{"formula": "bare monoclinic HfO2(-111)", "case": "C atom (in C3H9Si; bonded to 3 H and Si; one of 3 alike) of reacted SiMe3F (split into C3H9Si (on O) and F (on Hf)), coverage 0.76 per nm²", "xc": "r2SCAN ΔSCF on r2SCAN+rVV10 geometries", "remark": "not checked against measurements; other products may be lower", "core-level C 1s binding-energy shift (relative to C bonded to 3 H and Si in gaseous SiMe3F) [eV]": -0.85, "initial-state part of the C 1s shift (relative to C bonded to 3 H and Si in gaseous SiMe3F) [eV]": 0.46, "final-state (screening) part of the C 1s shift (relative to C bonded to 3 H and Si in gaseous SiMe3F) [eV]": -1.31}
{"formula": "non-crystalline SiO2 carrying 4.1 OH per nm² of surface", "case": "C atom (in a molecule with no bond to the surface; bonded to 3 H and Si; one of 2 alike) of intact adsorbed SiMe2Cl2, adsorbed at a surface density of 0.69 × 10¹⁴ per cm²", "xc": "r2SCAN ΔSCF on r2SCAN+rVV10 geometries", "remark": "not checked against measurements; one small patch, and a learned potential made the glass; the surface is metastable, as it has a lower form", "core-level C 1s binding-energy shift (relative to C bonded to 3 H and Si in gaseous SiMe2Cl2) [eV]": -0.59, "initial-state part of the C 1s shift (relative to C bonded to 3 H and Si in gaseous SiMe2Cl2) [eV]": 0.05, "final-state (screening) part of the C 1s shift (relative to C bonded to 3 H and Si in gaseous SiMe2Cl2) [eV]": -0.64}
{"formula": "H-covered Si(100)-p(2×1) with all dimers doubly occupied (one H per dimer Si)", "case": "C atom (in C5HCuF6O2; bonded to H and 2 C) of the adsorbed product of the step Si-H* + Cu(hfac)2 → Si-Cu(hfac)* + Hhfac, adsorbed at a surface density of 0.85 × 10¹⁴ per cm²", "xc": "PBEsol ΔSCF on r2SCAN+rVV10 geometries", "remark": "not checked against measurements; the product may have lower forms", "C 1s binding energy shift relative to C bonded to 4 H in gas-phase CH4 [eV]": -1.62}
{"formula": "clean GaN(10-10) slab", "case": "C atom (in CHO2; bonded to H and 2 O) of reacted HCOOH (split into CHO2 (on Ga) and H (on N)), adsorbed at a surface density of 1.01 × 10¹⁴ per cm²", "xc": "r2SCAN ΔSCF on r2SCAN+rVV10 geometries", "remark": "not checked against measurements; other products may be lower; less sure, as electrons probably drifted into a level that the hole pulls down", "ΔBE(C 1s) vs. C bonded to H and 2 O in HCOOH(g) [eV]": -2.19, "screening contribution to the C 1s CLS with respect to C bonded to H and 2 O in HCOOH(g) [eV]": -2.94}
{"formula": "sapphire (Al2O3)", "case": "defect pair of a zinc atom occupying an aluminum lattice site and a carbon atom occupying an oxygen lattice site, charge +1, atom: C with 2 O at 1.56 to 1.57 Å, 1 Zn at 2.01 Å and 2 Al at 2.02 to 2.16 Å, part of the defect", "xc": "HSE06 ΔSCF on r2SCAN geometries", "remark": "such values missed their lab check", "C 1s core-level binding energy shift relative to substitutional C on the Al site in charge state +1 [eV]": -5.84}
{"formula": "clean m-ZrO2(-111)", "case": "C atom (bonded to 3 H and C; 2.1 Å above the adsorbate-free surface's top heavy atom; one of 2 alike) of intact adsorbed GaEt3, adsorbed at a surface density of 0.75 × 10¹⁴ per cm²", "xc": "HSE06 ΔSCF on r2SCAN+rVV10 geometries", "remark": "not checked against measurements", "C 1s core-level shift (CLS) referenced to the C atom with 3 H and one C as neighbors in an isolated GaEt3 molecule [eV]": -1.16}
{"formula": "bare AlN(10-10)", "case": "C atom (in C9H24HfN3; bonded to 3 H and N; C-N 1.47 Å) of reacted Hf(NEtMe)4 (split into C9H24HfN3 (on Al and N) and C3H8N (on Al)), coverage 0.59 per nm²", "xc": "HSE06 ΔSCF on r2SCAN+rVV10 geometries", "remark": "not checked against measurements; other products may be lower", "carbon 1s core-electron binding-energy shift relative to C bonded to 3 H and N in gaseous Hf(NEtMe)4, averaged over 4 such atoms [eV]": -0.59}
{"formula": "SiO2-covered 4H-SiC(1-100)", "case": "C atom (bonded to 1 C at 1.56 Å and 3 Si at 1.90 to 1.95 Å; bonded to the added C; 1.1 Å into the 4H-SiC from the interface) at interstitial C (charge -1; spin moment 1 μB; 0.9 Å into the 4H-SiC from the interface) in a stack", "xc": "HSE06 ΔSCF", "remark": "atoms' shifts narrowly missed their lab check; one small model of the interface; the mean of any spin-split line; includes a wider rearrangement of the stack; atoms move off their sites", "C 1s core-level shift relative to the same atom in the defect-free structure [eV]": 0.19}
{"formula": "gaseous ethylamine (EtNH2)", "case": "C atom (bonded to 3 H and C), isolated gas-phase molecule", "xc": "all-electron r2SCAN ΔSCF on r2SCAN+rVV10 geometries", "C 1s binding energy shift relative to C bonded to 4 H in gas-phase CH4 [eV]": -0.25}
{"formula": "pristine rhodium (111) substrate", "case": "C atom (in CH2O; bonded to 2 H and O, and to Rh of the surface) of the adsorbed product of the step OMe* → H2C=O* + H* (earlier: OMe is adsorbed alone), adsorbed at a surface density of 1.01 × 10¹⁴ per cm²", "xc": "PBEsol ΔSCF on r2SCAN+rVV10 geometries", "remark": "not checked against measurements; the product may have lower forms", "core-level C 1s binding-energy shift (relative to C bonded to 3 H and O in gaseous MeOH, after adding the adsorbate-free surface's work function) [eV]": -2.66}
{"formula": "Ru(0001), with a full layer of H in fcc hollows", "case": "C atom (in C8H23N2Si; bonded to 2 H, N and C; C-N 1.46 Å, C-C 1.52 Å; one of 2 alike) of reacted SiH2(NEt2)2 (turned into C8H23N2Si (with H from the slab, on Ru)), coverage 0.63 per nm²", "xc": "r2SCAN ΔSCF on r2SCAN+rVV10 geometries", "remark": "not checked against measurements; other products may be lower; the hole is probably overscreened in this small cell", "core-level C 1s binding-energy shift (relative to C bonded to 2 H, N and C in gaseous SiH2(NEt2)2, after adding the adsorbate-free surface's work function) [eV]": -0.21, "final-state (screening) part of the C 1s shift (relative to C bonded to 2 H, N and C in gaseous SiH2(NEt2)2, after adding the adsorbate-free surface's work function) [eV]": -1.64}
{"formula": "H-covered Ge(100)-p(2×1) with all dimers doubly occupied (one H per dimer Ge)", "case": "C atom (in C2H6Ga; bonded to 3 H and Ga; one of 2 alike) of the adsorbed product of the step Ge-H* + GaMe3 → Ge-GaMe2* + CH4, adsorbed at a surface density of 0.78 × 10¹⁴ per cm²", "xc": "PBEsol ΔSCF on r2SCAN+rVV10 geometries", "remark": "not checked against measurements; the product may have lower forms", "C 1s binding energy shift with respect to C bound to 3 H and one Ga in gaseous trimethylgallium [eV]": -1.22}
{"formula": "hydroxyl-terminated bixbyite Y2O3(111) with 3.1 bridging OH groups per square nanometer", "case": "C atom (in C6H6N; bonded to H and 2 C; C-C 1.38 to 1.40 Å; one of 2 alike) of the adsorbed product of the step OH* + aniline → NHPh* + H2O, adsorbed at a surface density of 0.52 × 10¹⁴ per cm²", "xc": "PBEsol ΔSCF on r2SCAN+rVV10 geometries", "remark": "not checked against measurements; the product may have lower forms", "core-level C 1s binding-energy shift (relative to C bonded to H and 2 C in gaseous aniline, C-C 1.39 to 1.40 Å) [eV]": -1.01}
{"formula": "Ir(111) surface with a 1/4 ML (2×2) oxygen overlayer in fcc hollow sites", "case": "C atom (bonded to 3 H and N; C-N 1.35 Å; one of 2 alike) of intact adsorbed ZrCp(NMe2)3, adsorbed at a surface density of 0.98 × 10¹⁴ per cm²", "xc": "RPBE ΔSCF on r2SCAN+rVV10 geometries", "remark": "not checked against measurements", "C 1s BE shift (adsorbate-free surface WF added, ref. C bonded to 3 H and N in ZrCp(NMe2)3 gas) [eV]": -0.56}
{"formula": "non-crystalline InGaZnO4 carrying 6.9 OH per nm² of surface", "case": "C atom (in C6H15O3Ti; bonded to 3 H and C; one of 4 alike) of the adsorbed product of the step O-Ti(OiPr)3* + H2O → O-Ti(OH)(OiPr)2* + iPrOH (earlier: Ti(OiPr)4 binds at O-H and loses OiPr as iPrOH), adsorbed at a surface density of 0.86 × 10¹⁴ per cm²", "xc": "HSE06 ΔSCF on r2SCAN+rVV10 geometries", "remark": "not checked against measurements; one small patch, and a learned potential made the glass; the surface is metastable, as it has a lower form; the product may have lower forms", "core-level C 1s binding-energy shift (relative to C bonded to 3 H and C in gaseous Ti(OiPr)4) [eV]": -0.32}
{"formula": "Si0.5Ge0.5(100)-(2×1), with one H on each dimer atom", "case": "C atom (in C5H11O2; bonded to 3 H and C; one of 3 alike) of reacted tBuCOOH (turned into C5H11O2 (with H from the slab, on Si)), coverage 0.82 per nm²", "xc": "PBEsol ΔSCF on r2SCAN+rVV10 geometries", "remark": "not checked against measurements; one random arrangement of the alloy; other products may be lower", "core-level C 1s binding-energy shift (relative to C bonded to 3 H and C in gaseous tBuCOOH, a mean over 3 such atoms) [eV]": -0.92}
{"formula": "pristine titanium (0001) substrate", "case": "C atom (in C2H5S; bonded to 2 H, C and S) of reacted EtSH (split into C2H5S (on Ti) and H (on Ti)), adsorbed at a surface density of 0.84 × 10¹⁴ per cm²", "xc": "PBEsol ΔSCF on r2SCAN+rVV10 geometries", "remark": "not checked against measurements; other products may be lower", "core-level C 1s binding-energy shift (relative to C bonded to 2 H, C and S in gaseous EtSH, after adding the adsorbate-free surface's work function) [eV]": -2.00}
{"formula": "(0001)-oriented β-Si3N4 with surface concentrations of 6.0 × 10¹⁴ NH2/cm² and 6.0 × 10¹⁴ NH/cm²", "case": "C atom (in C3H12HfN3; bonded to 3 H and N) of the adsorbed product of the step N-Hf(NH2)(NEtMe)2* + NH3 → N-Hf(NH2)2(NEtMe)* + HNEtMe (earlier: Hf(NEtMe)4 binds at N-H and loses NEtMe as HNEtMe, then NH3 replaces the grafted group's NEtMe with NH2, releasing HNEtMe), adsorbed at a surface density of 0.67 × 10¹⁴ per cm²", "xc": "r2SCAN ΔSCF on r2SCAN+rVV10 geometries", "remark": "not checked against measurements; the product may have lower forms", "carbon 1s core-electron binding-energy shift relative to C bonded to 3 H and N in gaseous Hf(NEtMe)4, averaged over 4 such atoms [eV]": -1.32, "initial-state part of the C 1s shift relative to C bonded to 3 H and N in gaseous Hf(NEtMe)4, a mean over 4 such atoms [eV]": -0.62, "screening contribution to the C 1s CLS relative to gas-phase TEMAHf (C bonded to 3 H and N, averaged over 4 such atoms) [eV]": -0.70}
{"formula": "hydroxylated anatase TiO2(001), with 4.7 terminal OH per nm²", "case": "C atom (bonded to H and 2 N; C-N 1.33 Å) of intact adsorbed 1,2,4-triazole, coverage 0.78 per nm²", "xc": "r2SCAN ΔSCF on r2SCAN+rVV10 geometries", "remark": "not checked against measurements; the real surface's full reconstruction is left out", "core-level C 1s binding-energy shift (relative to C bonded to H and 2 N in gaseous triazole, 1.32 and 1.34 Å from its heavy neighbours) [eV]": -0.38, "initial-state part of the C 1s shift (relative to C bonded to H and 2 N in gaseous triazole, 1.32 and 1.34 Å from its heavy neighbours) [eV]": 0.94, "final-state (screening) part of the C 1s shift (relative to C bonded to H and 2 N in gaseous triazole, 1.32 and 1.34 Å from its heavy neighbours) [eV]": -1.32}
{"formula": "fluorinated bixbyite In2O3(111) surface (3.4 bridging F/nm²)", "case": "C atom (in CHO2; bonded to H and 2 O) of reacted HCOOH (split into CHO2 (on In) and H (on O)), adsorbed at a surface density of 0.56 × 10¹⁴ per cm²", "xc": "PBEsol ΔSCF on r2SCAN+rVV10 geometries", "remark": "not checked against measurements; other products may be lower; less sure, as electrons probably drifted into a level that the hole pulls down", "ΔBE(C 1s) vs. C bonded to H and 2 O in HCOOH(g) [eV]": -1.51}
{"formula": "bare (001) surface of C54-TiSi2", "case": "C atom (bonded to 2 C and N; one of 2 alike) of intact adsorbed benzotriazole, adsorbed at a surface density of 0.64 × 10¹⁴ per cm²", "xc": "RPBE ΔSCF on r2SCAN+rVV10 geometries", "remark": "not checked against measurements; the thin slab distorts; the surface is metastable, as it has a lower form", "core-level C 1s binding-energy shift (relative to C bonded to N and 2 C in gaseous benzotriazole, a mean over 2 such atoms, after adding the adsorbate-free surface's work function) [eV]": -2.05}
{"formula": "beta-Ga2O3 (010) (clean surface)", "case": "C atom (bonded to 3 H and N; one of 4 alike) of intact adsorbed SiMe2(NMe2)2, adsorbed at a surface density of 0.73 × 10¹⁴ per cm²", "xc": "PBEsol ΔSCF on r2SCAN+rVV10 geometries", "remark": "not checked against measurements; the surface is metastable, as it has a lower form; at best metastable, as a reacted form is lower", "change in C 1s binding energy from that of C bonded to one N and 3 H in bis(dimethylamino)dimethylsilane vapour [eV]": 0.94}
{"formula": "clean RuAl(110) slab", "case": "C atom (in C12H13Ru; bonded to H and 2 C, and to 2 Ru of the surface) of reacted (benzene)(1,3-cyclohexadiene)ruthenium (split into C12H13Ru (on Al and Ru) and H (on Ru)), adsorbed at a surface density of 1.00 × 10¹⁴ per cm²", "xc": "r2SCAN ΔSCF on r2SCAN+rVV10 geometries", "remark": "not checked against measurements; other products may be lower", "core-level C 1s binding-energy shift (relative to C bonded to H, 2 C and Ru in gaseous Ru(C6H6)(chd), a mean over 6 such atoms, after adding the adsorbate-free surface's work function) [eV]": -0.88, "initial-state part of the C 1s shift (relative to C bonded to H, 2 C and Ru in gaseous Ru(C6H6)(chd), a mean over 6 such atoms, after adding the adsorbate-free surface's work function) [eV]": 1.88, "final-state (screening) part of the C 1s shift (relative to C bonded to H, 2 C and Ru in gaseous Ru(C6H6)(chd), a mean over 6 such atoms, after adding the adsorbate-free surface's work function) [eV]": -2.76}
{"formula": "clean GaAs(110) slab", "case": "C atom (bonded to H and 2 C, and to Ga of the surface) of intact adsorbed Pt(MeCp)Me3, adsorbed at a surface density of 0.74 × 10¹⁴ per cm²", "xc": "PBEsol ΔSCF on r2SCAN+rVV10 geometries", "remark": "not checked against measurements; partly dissociated, with a bond stretched by over 18%", "core-level C 1s binding-energy shift (relative to C bonded to H, 2 C and Pt in gaseous Pt(MeCp)Me3, 1.41, 1.43 and 2.33 Å from its heavy neighbours) [eV]": -1.28}